DFT results

[WC] tetragonal Zn4VTi [P4/mmm], (110) surface, 3.8 Å film: net magnetic moment μ = 0.2 Bohr magnetons per atom